Pb2SnS3 (Immm), (100) surface, 4.1 Å film by TASK -> ionisation energy 4.92 eV
PbSO3 (P21/m), (010) surface, 5.3 Å film by DFT-PBEsol -> ionisation energy 6.19 eV
BeZn3Se4 (R3m), (11-20) surface, 5.8 Å film by DFT-r2SCAN -> ionisation energy 6.04 eV
monoclinic PbCd3S4 (010) surface (Cm), thickness t = 10.5 Å by N12 -> ionisation energy 5.10 eV
tetragonal Li2AgAsS4 (100) surface (I-42m), thickness t = 8.3 Å by DFT-HSE06 -> ionisation energy 6.48 eV
monoclinic BaCoTaO5 (110) surface (C2/c), thickness t = 10.6 Å by HSE03 -> ionisation energy 5.62 eV
monoclinic Mg3Hf2TiN6 (100) surface (C2/m), thickness t = 13.2 Å by DFT-r2SCAN -> ionisation energy 4.06 eV
monoclinic BiSO3F (010) surface (P21/m), thickness t = 14.2 Å by HLE16 -> ionisation energy 8.08 eV